Simulation summary

compound & space group & system & functional & remark & work function φ [eV] \\
\hline
Al2CuAg3 & - & (110) slab, roughly 9 angstroms thick, using the ordered phase's crystallographic axes & HISS & doubtful & 4.5 \\
Sn2VTiS8 & #10 & atomically thin sheet, 2-layer slab & rVV10 & doubtful: the cells may differ in a second way, such as a distortion that only some of them made, so their differences needn't come from the stated change & 6.0 \\
Au2Ag7 & P-62m & (10-10) surface, 20.6 Å film & r2SCAN & - & 4.5 \\
UAsS & #139 & (100)-oriented surface, 7.6 Å thick & LDA & - & 4.6 \\
AlPdZr2 & #123 & (110)-oriented surface, 6.4 Å thick & r²SCAN+D3(BJ) & - & 3.9 \\
VTa2NbC4 & R3m & (11-20) surface, 7.7 Å film & HSE06 & - & 3.9 \\
ZnCuSrGe2 & #129 & (100)-oriented surface, 6.4 Å thick & PBEsol & - & 3.9 \\
Mn2CrSi & #123 & (110)-oriented surface, 3.9 Å thick & PBEsol & doubtful & 4.9 \\
CuAg6 & #148 & (11-20)-oriented surface, 7.5 Å thick & r2SCAN & - & 4.0 \\
Al3Mn4Ta & #123 & (110)-oriented surface, 8.5 Å thick & PBEsol & - & 4.8 \\
V3S2 & - & Ti_V center (13-fold site) in a sheet, Ti doping level: 16.7% & WC & doubtful & 4.3 \\
Ni2CoFe2 & #166 & (10-11)-oriented surface, 6.4 Å thick & r²SCAN+rVV10 & - & 4.6 \\
Sn2AsTe & #166 & (11-20)-oriented surface, 6.3 Å thick & r2SCAN & - & 4.6 \\
CrCa3N3 & #63 & (001)-oriented surface, 7.5 Å thick & LDA & - & 2.4 \\
CuCo3 & #166 & (11-20)-oriented surface, 7.4 Å thick & HSE06 & doubtful: the cells may be in different spin or electronic states, so their differences needn't come from the stated change & 4.4 \\
CuAg4 & #129 & (101)-oriented surface, 11.3 Å thick & r2SCAN & doubtful & 4.2 \\
Ru2ScP2 & #139 & (100)-oriented surface, 4.0 Å thick & PBEsol & - & 4.7 \\
PbZnYb & #186 & (10-10)-oriented surface, 8.1 Å thick & r2SCAN & - & 4.2 \\
CaIrB & C2/m & (110) surface, 10.9 Å film & LDA & - & 3.3 \\
CoNi2Zn & R-3m & (10-10) surface, 5.1 Å film & HSE06 & - & 4.2 \\
Ta3Zr2Ge4 & #14 & (010)-oriented surface, 13.9 Å thick & r²SCAN+SOC & - & 3.6 \\
WNbTa2C4 & #99 & (110)-oriented surface, 6.6 Å thick & HSE06 & - & 3.7 \\
Mo3VNb & #63 & (001)-oriented surface, 6.6 Å thick & BEEF-vdW & - & 4.8 \\
YLaBC2 & #107 & (100)-oriented surface, 9.4 Å thick & WC & doubtful: the cell's symmetry or starting geometry may have kept it from a lower structure & 3.0 \\
Ti4FeNi & Cmmm & (010) surface, 14.3 Å film & PBEsol & - & 3.9 \\
ZnAg4 & #12 & (100)-oriented surface, 9.5 Å thick & HSE06 & - & 3.9 \\
WCr & - & (001) film, about 12 Å thick, with V for the outermost W & LDA & - & 3.9 \\
Fe2WV & #123 & (110)-oriented surface, 3.9 Å thick & r2SCAN & doubtful & 4.3 \\
PtRu5 & #187 & (11-20)-oriented surface, 6.8 Å thick & LDA & - & 4.8 \\
ZrScN2 & #166 & (11-20)-oriented surface, 11.2 Å thick & HSE06 & - & 2.4 \\
GaZnAg3Mg & #11 & (100)-oriented surface, 22.2 Å thick & PBEsol & - & 4.2 \\
AgBaF6 & #12 & (010)-oriented surface, 7.7 Å thick & LDA & doubtful & 7.8 \\